Calculated properties

formula; system; theory; remark; result
aqueous cleavage of the Si-O bond of Si(CH2NH2)(OH)2-OSiH3 (a cluster model of a low-k film or a silane's monolayer) by F⁻; 3 extra explicit H2O, [etchant] = 1 M, associative pathway; r2SCAN-D4/SMD//B3LYP-D4; "this method missed its lab check; the change with temperature is unreliable"; log10 of the Eyring rate per bond in s⁻¹ (80 °C, 1 mol/L of etchant) 5.6
F⁻-assisted hydrolysis of the Si–O bond in Si(OH)2F-OSi(OH)3 (SiO2 cluster model) in aqueous solution; 3 extra explicit H2O, [etchant] = 1 M, associative pathway; ωB97M-V/C-PCM//B3LYP-D4; "this method missed its lab check; the change with temperature is unreliable"; log10 of the Eyring rate per bond in s⁻¹ (80 °C, 1 mol/L of etchant) 4.9
Ge-H bond scission by HF in GeH(GeH3)2-H (a Ge model cluster) in water; no further explicit waters, etchant at 1 mol/L, direct path with no adduct; r2SCAN-D4/SMD//B3LYP-D4; "this method missed its lab check; the change with temperature is unreliable; ωB97M-V's barriers for Ge and SiGe are far above those from measured etch rates"; log10 of the Eyring rate per bond in s⁻¹ (80 °C, 1 mol/L of etchant) -12.0
the aqueous cleavage of the Si-F bond of SiH2(SiH3)-F (a cluster model of silicon after a halogen's etch) by acid hydrolysis with H3O⁺; 3 further explicit waters, etchant at 1 mol/L, associative path; LC-ωPBE-D3(BJ)/SMD//B3LYP-D4; "this method missed its lab check; the change with temperature is unreliable; probably too high, as the hydronium must stay beside the bond"; "log10 of the Eyring rate per bond in s⁻¹ (80 °C, 1 mol/L of etchant) 1.3; log10 of the Eyring rate per bond in s⁻¹ (160 °C, 1 mol/L of etchant) 1.9"
oxidation of the Si–H bond in the silicon cluster model SiH(SiH3)2–H by aqueous H2O2; 1 M etchant, +3 explicit H2O, multi-step oxidation; LC-ωPBE-D3(BJ)/SMD//B3LYP-D4; "this method missed its lab check; the change with temperature is unreliable"; log10 of the Eyring rate per bond in s⁻¹ (80 °C, 1 mol/L of etchant) -13.0
cleavage of the Si–N bond of the silicon nitride cluster model Si(NH2)3-NHSi(OH)3 by H3PO4 in aqueous solution; 3 extra explicit H2O, [etchant] = 1 M, associative pathway; PBE0-D3(BJ)/SMD//B3LYP-D4; "this method missed its lab check; the change with temperature is unreliable; probably overstates the barrier, as another protonated group would leave first; ωB97M-V's Si-N barriers are far below those from measured etch rates"; "log10 of the Eyring rate per bond in s⁻¹ (80 °C, 1 mol/L of etchant) 5.9; log10 of the Eyring rate per bond in s⁻¹ (160 °C, 1 mol/L of etchant) 6.9"
HF-mediated Si–N bond breaking with H3O⁺ participation in the Si(NH2)3-NHSi(OH)3 cluster model of SiN_x in aqueous media; explicit solvation by 3 extra waters, 1 molar etchant in preassociated form, associative channel; PBE0-D3(BJ)/SMD//B3LYP-D4; "this method missed its lab check; the change with temperature is unreliable; probably overstates the barrier, as another protonated group would leave first; another path, with a much lower barrier, may be taken instead; ωB97M-V's Si-N barriers are far below those from measured etch rates"; log10 of the Eyring rate per bond in s⁻¹ (80 °C, 1 mol/L of preassociated etchant) 2.7
aqueous cleavage of the Hf-O bond of Hf(OH)3-OSi(OH)3 (a cluster model of a silicate of Hf) by acid hydrolysis with H3O⁺; hydrolysis in 1 M etchant with 3 extra explicit solvent waters; LC-ωPBE-D3(BJ)/SMD//B3LYP-D4; "this method missed its lab check; the change with temperature is unreliable; the metal has fewer neighbors than in many solids, so may react far more easily than its film; the metal may hold too few waters; ωB97M-V's barriers on metals are below measured ones; forms with a further bridge, which can be much lower, were left out"; "log10 of the Eyring rate per bond in s⁻¹ (80 °C, 1 mol/L of etchant) 3.3; log10 of the Eyring rate per bond in s⁻¹ (160 °C, 1 mol/L of etchant) 4.9"
reaction SiH2(OH)-SiH(SiH3)2 + HF (Si-Si cleavage, aqueous, Si cluster model); 3 extra explicit H2O, [etchant] = 1 M, associative pathway; PBE0-D3(BJ)/SMD//B3LYP-D4; "this method missed its lab check; the change with temperature is unreliable"; log10 of the Eyring rate per bond in s⁻¹ (80 °C, 1 mol/L of etchant) 0.9
Ge–H bond scission by OH⁻(aq) in the SiGe model cluster GeH(SiH3)F–H; 3 extra explicit H2O, [etchant] = 1 M, associative pathway; DLPNO-CCSD(T)/CBS//B3LYP-D4 plus ωB97M-V/SMD solvation; "this method missed its lab check; the change with temperature is unreliable; ωB97M-V's barriers for Ge and SiGe are far above those from measured etch rates"; log10 of the Eyring rate per bond in s⁻¹ (80 °C, 1 mol/L of etchant) -3.0
H2F3⁻ attack on a Si(OSiH3)F2-OSiH3 cluster representing SiO2 with Si–O bond rupture in aqueous medium; 3 extra explicit H2O, [etchant] = 1 M, associative pathway; LC-ωPBE-D3(BJ)/SMD//B3LYP-D4; "this method missed its lab check; the change with temperature is unreliable"; log10 of the Eyring rate per bond in s⁻¹ (80 °C, 1 mol/L of etchant) 5.2
etch reaction of Si(OH)3-SiH3 with NH4⁺/F⁻ (silicon cluster model, Si-Si bond breaking, aqueous); explicit solvation by 3 extra waters, 1 molar etchant in preassociated form, associative channel; r2SCAN-D4/SMD//B3LYP-D4; "this method missed its lab check; the change with temperature is unreliable"; log10 of the Eyring rate per bond in s⁻¹ (80 °C, 1 mol/L of preassociated etchant) 3.2
SiO2 etching by aqueous HF2⁻ plus NH4⁺ (cluster SiF3-OSi(OH)3, Si-O bond broken); explicit solvation by 3 extra waters, 1 molar etchant in preassociated form, associative channel; ωB97M-V/C-PCM//B3LYP-D4; "this method missed its lab check; the change with temperature is unreliable"; log10 of the Eyring rate per bond in s⁻¹ (80 °C, 1 mol/L of preassociated etchant) 8.7
cleavage of the Si–N bond of the silicon nitride cluster model Si(OH)3-NHSiF3 by HF in aqueous solution; 3 extra explicit H2O, [etchant] = 1 M, associative pathway; LC-ωPBE-D3(BJ)/SMD//B3LYP-D4; "this method missed its lab check; the change with temperature is unreliable; ωB97M-V's Si-N barriers are far below those from measured etch rates"; log10 of the Eyring rate per bond in s⁻¹ (80 °C, 1 mol/L of etchant) 2.4
breaking of the W-O bond in a cluster model of WO3, WO2(OH)-OWO2OH, by HF with H3O⁺ participation in the aqueous phase; 3 additional explicit water molecules, 1 M preassociated etchant, incoming ligand binds to the metal first; PBE0-D3(BJ)/SMD//B3LYP-D4; "this method missed its lab check; the change with temperature is unreliable; the metal has fewer neighbors than in many solids, so may react far more easily than its film; the metal may hold too few waters; ωB97M-V's barriers on metals are below measured ones; forms with a further bridge, which can be much lower, were left out"; log10 of the Eyring rate per bond in s⁻¹ (80 °C, 1 mol/L of preassociated etchant) 5.9
the aqueous cleavage of the B-O bond of BF2-OSi(OH)3 (a cluster model of borosilicate glass) by HF; 3 further explicit waters, etchant at 1 mol/L, associative path; r2SCAN-D4/SMD//B3LYP-D4; "this method missed its lab check; the change with temperature is unreliable; rough, as its top isn't a saddle"; log10 of the Eyring rate per bond in s⁻¹ (80 °C, 1 mol/L of etchant) -0.1
the aqueous cleavage of the Si-Ge bond of Si(OSiH3)2(GeH3)-GeH3 (a cluster model of SiGe under its native oxide) by water; 3 further explicit waters, in pure water, direct path with no adduct; ωB97M-V/C-PCM//B3LYP-D4; "this method missed its lab check; the change with temperature is unreliable; ωB97M-V's barriers for Ge and SiGe are far above those from measured etch rates"; "log10 of the Eyring rate per bond in s⁻¹ (80 °C, in pure water) -0.5; log10 of the Eyring rate per bond in s⁻¹ (160 °C, in pure water) 0.5"
aqueous VO(OH)2-OVO(OH)2 + H2O2 reaction (V–O cleaved, etchant O–O bond preserved, V2O5 cluster model); microsolvated by 3 extra waters, 1 mol/L etchant, metal binds the entering ligand first; r2SCAN-D4/SMD//B3LYP-D4; "this method missed its lab check; the change with temperature is unreliable; the metal has fewer neighbors than in many solids, so may react far more easily than its film; the metal may hold too few waters; ωB97M-V's barriers on metals are below measured ones; forms with a further bridge, which can be much lower, were left out"; log10 of the Eyring rate per bond in s⁻¹ (80 °C, 1 mol/L of etchant) 4.3
aqueous-phase attack of the OH⁻ ion that cleaves the Si–N bond of Si(OH)3-NHSiH3 (a cluster representing silicon nitride); 3 extra explicit H2O, [etchant] = 1 M, associative pathway; ωB97M-V/C-PCM//B3LYP-D4; "this method missed its lab check; the change with temperature is unreliable; ωB97M-V's Si-N barriers are far below those from measured etch rates"; log10 of the Eyring rate per bond in s⁻¹ (80 °C, 1 mol/L of etchant) 3.9
Si–Cl cleavage reaction of SiCl(OH)2-Cl with HF2⁻ in water; 3 extra explicit H2O, [etchant] = 1 M, associative pathway; ωB97M-V/C-PCM//B3LYP-D4; "this method missed its lab check; the change with temperature is unreliable"; log10 of the Eyring rate per bond in s⁻¹ (80 °C, 1 mol/L of etchant) 6.8
Ge–Si bond cleavage in GeH(OH)2-SiH3 (a cluster model of SiGe) by F⁻ in aqueous solution; 3 extra explicit H2O, [etchant] = 1 M, associative pathway; ωB97M-V/C-PCM//B3LYP-D4; "this method missed its lab check; the change with temperature is unreliable; ωB97M-V's barriers for Ge and SiGe are far above those from measured etch rates"; log10 of the Eyring rate per bond in s⁻¹ (80 °C, 1 mol/L of etchant) -6.7
splitting of the silicon–bromine bond of SiH2(SiH3)–Br (a cluster mimicking silicon etched with a halogen) by HF2⁻ in water; 3 extra explicit H2O, [etchant] = 1 M, associative pathway; DLPNO-CCSD(T)/CBS//B3LYP-D4 plus ωB97M-V/SMD solvation; "this method missed its lab check; the change with temperature is unreliable; rough, as its top isn't a saddle"; log10 of the Eyring rate per bond in s⁻¹ (80 °C, 1 mol/L of etchant) 6.4
aqueous-phase attack of the OH⁻ ion that cleaves the Si–N bond of SiF3-NHSiH3 (a cluster representing silicon nitride); 3 extra explicit H2O, [etchant] = 1 M, associative pathway; r2SCAN-D4/SMD//B3LYP-D4; "this method missed its lab check; the change with temperature is unreliable; ωB97M-V's Si-N barriers are far below those from measured etch rates"; log10 of the Eyring rate per bond in s⁻¹ (80 °C, 1 mol/L of etchant) 5.5
Ge–H bond cleavage in the germanium cluster model GeH(GeH3)2-H by OH⁻ in aqueous solution; 1 further explicit water, etchant at 1 mol/L, direct path with no adduct; LC-ωPBE-D3(BJ)/SMD//B3LYP-D4; "this method missed its lab check; the change with temperature is unreliable; with so few waters the separated reactants lie too high, so the etchant seems too reactive; ωB97M-V's barriers for Ge and SiGe are far above those from measured etch rates"; log10 of the Eyring rate per bond in s⁻¹ (80 °C, 1 mol/L of etchant) -3.7